Calculated properties

formula  space group  system  method  remark  result
gas-phase reaction SbH2Et → SbH3 + C2H4  -  -  ωB97M-V//PBE0-D3(BJ)  not checked against measurements  reaction enthalpy at 298 K 100.8 kJ mol⁻¹; reaction Gibbs energy, ΔrG, at T = 298 K and p = 1 bar 60 kJ mol⁻¹; reaction Gibbs energy, ΔrG, at T = 500 K and p = 1 bar 32 kJ mol⁻¹; reaction Gibbs energy, ΔrG, at T = 700 K and p = 1 bar 5 kJ mol⁻¹
the reaction CHOH* → HCO* + H* on Ni-terminated δ-Ni2Si(100) (axes b < a < c)  -  -  harmonic transition-state theory on optB88-vdW//rev-vdW-DF2  the same calculation in rev-vdW-DF2 missed its lab check on barriers  log10 of the forward rate constant in s⁻¹ at 200 °C 9.4; log10 of the forward rate constant in s⁻¹ at 300 °C 10.1; log10 of the forward rate constant in s⁻¹ at 400 °C 10.5; log10 of the reverse rate coefficient in s⁻¹ per surface site at 300 °C, for unit coverages of the reacting species 5.3
a-Si3N4 with 4.3 NH2/nm² and 4.3 NH/nm²  -  reaction N-H* + Ru(EtCp)2 → N-Ru(EtCp)* + EtCpH (Ru(EtCp)2 = bis(ethylcyclopentadienyl)ruthenium) at a full inhibitor layer of HCOOH (bound by HCOOH + NH2* → CHO2* + NH3; 4.3 per nm²), less one molecule per cell,, 1.16 nm² of surface per supercell  r²SCAN+rVV10  an unconfirmed saddle; one patch of a glass that a learned potential made; the slab has a lower form  q_Bader of the reacting N atom at the transition state -2.05 e; q_Bader of the reacting H atom at the transition state 0.34 e; q_Bader of the reacting Ru atom at the transition state 0.78 e; q_Bader of the reacting C atom at the transition state -0.16 e
the aqueous equilibrium C4H6NO4⁻ ⇌ C4H5NO4²⁻ + H⁺  -  ligand, in any protonation state: L-aspartate  r²SCAN-D4/SMD//B3LYP-D4 with no outer waters and a literature proton hydration energy  the same calculation in ωB97M-V/SMD missed its lab check; the method's mean absolute error on like measurements is 3.4 log units  pKa value at 25 °C 14.1
decomposition of surface-bound BHBr to surface-bound BH and bromine adatom on Mo(110)  -  -  RPBE//rev-vdW-DF2  not checked against measurements  ΔE of reaction with adsorbates at infinite separation -0.79 eV
gaseous SnMe(vinyl)⁺  -  doublet, cation of: methyl(vinyl)tin  ωB97X-D3(BJ)  -  Sn Hirshfeld charge 0.82 e; Hirshfeld charge of the methyl ligand 0.08 e; vinyl group Hirshfeld charge 0.10 e; Hirshfeld spin on Sn 0.65; Hirshfeld spin on the Me ligand 0.19; Hirshfeld α − β electron population of the CH=CH₂ ligand 0.16
near-interface Ge dangling bond with three Ge back-bonds at GeO2/Ge(001)  -  0.9 Å into the Ge from interface 1, total charge 0, reaction: Ge• + H2 → Ge-H + H  DFT-r2SCAN  one path at one site in one model; not checked against measurements  Ea (forward) 1.47 eV
wurtzite GaN with Ge on 18.8% of the cation sites and compensating vacancies on 6.25% of the cation sites  -  stress-free, one quasi-random Ga36Ge9N48 cell, uniform polarization reversal through the layered hexagonal structure  DFT (LDA)  not checked against measurements  ΔEsw (switching barrier) 386.9 meV per formula unit; E_reversed − E_initial (dopants fixed in place) 7.7 meV per formula unit; spontaneous polarization Ps (half the switched charge along c) 137.7 μC/cm²
alpha-Al2O3  -  V(O)-Ge(Al) pair, charge 0, spin 1/2, about C1 symmetry, nucleus: O with 4 Al at 1.86 to 1.99 Å, 3.82 Å from the atom with the most spin  DD-PBE0 on HSE06 geometries  -  isotropic ¹⁷O hyperfine constant A_iso -31.9 MHz; ¹⁷O axial hyperfine parameter b with A∥ = a + 2b -3.68 MHz; oxygen-17 quadrupole coupling constant (QCC) 2.40 MHz; atomic spin population (Voronoi partitioning) 0.035 electrons
La-Pt-Ga compound LaPtGa  Pnma, no. 62  at the r2SCAN equilibrium geometry, lattice constants ordered b < a < c  DFT-PBEsol  -  areal ballistic conductance for transport normal to the (111) plane 0.357 ×10¹⁵ S/m²
LaCl3(10-10)  -  reaction LaI* + 2 Cl* → La vacancy + LaCl2I(g) at a top La atom (originally bonded to 8 Cl), 1.96 nm² cell  RPBE//r²SCAN+rVV10  not checked against measurements  energy cost of releasing the etch product from the surface into the gas phase 2.22 eV
silicon dangling bond backed by one germanium, one oxygen and one silicon atom near the interface of HfO2/SiO2 on Si0.75Ge0.25(001) strained to the silicon lattice  -  0.6 Å into the Si0.75Ge0.25 from interface 1, the upper (001) face of Si0.75Ge0.25 against SiO2, total charge 0, reaction: Si-F + H2O → Si-OH + HF  r²SCAN+rVV10  one path at one site in one model; not checked against measurements  energy of the final state relative to the initial state 1.86 eV
isolated Cu adatom on Co(0001) with 25% W in the top layer  -  -  r²SCAN+rVV10  not checked against measurements; the added element's arrangement is assumed  lowest-barrier direction's hop activation energy 0.275 eV
Ru(0001) surface with a monolayer of hydrogen adsorbed at fcc hollow sites  -  C atom (in C11H24N3Zr, which has no bond to the surface; bonded to 3 H and N; C-N 1.45 Å; one of 5 alike) of reacted ZrCp(NMe2)3 (turned into C11H24N3Zr (with H from the slab, with no bond to the surface)), θ = 0.99 nm⁻²  PBEsol ΔSCF on r²SCAN+rVV10 geometries  its lab check passed, but had no case like this; other products may be lower; the hole is probably overscreened in this small cell; a charge-transfer final state, so the main line may lie higher  C 1s XPS peak position on a Fermi-referenced binding-energy scale calibrated with one measured line 286.50 eV
gas-phase dissociation In(CH2SiMe3)Cl2⁻ → InCl2⁻ + CH2SiMe3  -  -  ωB97M-V//ωB97X-D3(BJ)  not checked against measurements  reaction energy for dissociation at 0 K 1.21 eV
gas-phase reaction RhCl(CO)2 + CH3OH → Rh(CH3O)(CO)2 + HCl  -  -  CCSD(T)//ωB97X-D3(BJ)  the same calculation in ωB97M-V missed its lab check on transition metals' reaction enthalpies  enthalpy of reaction at 298 K 74.6 kJ mol⁻¹
Co at the Σ5 (310)[001] symmetric tilt grain boundary in fcc Cu  -  substitutional solute on the Cu site, 2.47 atoms nm⁻²  r²SCAN + Landauer transport  this method missed its lab check on pure metals' clean boundaries; the functionals differ widely on the added resistance; what a magnetic solute adds depends strongly on the functional; may not be converged  RA of the spin-up channel alone 0.298 fΩ m²; specific resistance, ↓ spin channel only 0.337 fΩ m²
the gas-phase ligand exchange TaCl5 + AlI3 → TaCl4I + AlClI2  -  -  collision-limit rate theory on r²SCAN-D4//ωB97X-D3(BJ)  not checked against measurements; no saddle was found, and the real rate may be far lower  upper limit to log₁₀ k at 100 °C (high-pressure limit, k in cm³ molecule⁻¹ s⁻¹) -9.9; upper limit to log₁₀ k at 200 °C (high-pressure limit, k in cm³ molecule⁻¹ s⁻¹) -9.9; upper limit to log₁₀ k at 300 °C (high-pressure limit, k in cm³ molecule⁻¹ s⁻¹) -9.8; upper limit to log₁₀ k at 400 °C (high-pressure limit, k in cm³ molecule⁻¹ s⁻¹) -9.7
gas-phase dissociation RuCpEt(CO)2⁻ → RuCpEt(CO)⁻ (rearranged) + CO  -  -  ωB97M-V//ωB97X-D3(BJ)  not checked against measurements  reaction energy for dissociation at 0 K 0.77 eV
NiSi (nickel silicide)  Pnma, no. 62  unsupported 1.17-nm-thick nanosheet with (010) faces, made, 7 atomic layers thick, top surface covered by an ordered oxygen overlayer at 3.5 atoms nm⁻²  PBEsol on rescaled r²SCAN geometries  this method missed its lab check on elements' work functions  (Φ_top + Φ_bottom)/2 4.93 eV
GeSi3  P-4m2, no. 115  Sr(Ge), ordered alloy  G0W0 from r²SCAN + r²SCAN relaxation energies  a charge may not be stable; not converged with the cell's size; not checked against measurements  transition level ε(-/2-) measured from the VBM 0.99 eV
gas-phase dissociation Ru(allyl)Br(CO)⁺ → RuBr(CO) + allyl⁺  -  -  ωB97M-V//ωB97X-D3(BJ)  not checked against measurements; a ground state's spin is unsure  reaction energy for dissociation at 0 K 3.05 eV
Σ5 (210)[001] symmetric tilt grain boundary in rock-salt TaC  -  -  PBEsol + Landauer transport  the same calculation in r2SCAN missed its lab check on pure metals' clean boundaries  specific resistance (resistance × area) 2.20 fΩ m²; mean reflection coefficient for electrons 69.6 %; ballistic Landauer conductance per unit area 0.3170 ×10¹⁵ S/m²
amorphous 3:1:2 indium-gallium-zinc oxide  -  Ga atom (neighbours O at 1.80, 1.82, 1.85 and 1.89 Å; nearest metal Zn at 2.84 Å; 2.59 Å from the defect) at interstitial H (charge 0; as H on metal; nearest metals Zn at 1.9 Å, In at 2.0 Å, Ga at 2.6 Å, In at 2.9 Å and Zn at 3.0 Å)  LAK on r²SCAN geometries  a learned potential made the glass; the structure isn't a minimum in HSE06; the isotropic part lacks core polarization; this form is never the stable one in HSE06  isotropic hyperfine parameter for ⁶⁹Ga -34.8 MHz; smallest-magnitude ⁶⁹Ga A-tensor principal value -33.0 MHz; intermediate-magnitude principal value of the ⁶⁹Ga hyperfine tensor -34.9 MHz; principal value of A(⁶⁹Ga) with the largest magnitude -36.6 MHz